Compound; Space group; Case; Method; Remark; Formation energy with the Fermi level at midgap [eV]; Ground-state defect charge for EF − EV = Eg/2 [e]; Formation energy at the VBM for charge state -1 [eV]
In3AlAs4; P-43m; cadmium-for-aluminum substitution (Cd_Al), ordered structure, atoms exchanged with the bulk elements; HSE06; not checked against measurements; 1.34; -1; 1.86